Simulation summary

## pristine Co(0001), reaction Ru(EtCp)2 → C14H17Ru* + H* (by C-H scission; Ru(EtCp)2 = bis(ethylcyclopentadienyl)ruthenium) at a full inhibitor layer of bis(dimethylamino)dimethylsilane (bound by SiMe2(NMe2)2 → SiC6H17N2* + ½ H2; 0.7 per nm²), 1.47 nm² supercell
r2SCAN+rVV10 results
remark: the inhibitors move aside, over an unknown barrier
q_Bader of the reacting Co atom at the transition state: 0.00 e
q_Bader of the reacting C atom at the transition state: -0.35 e
q_Bader of the reacting H atom at the transition state: -0.02 e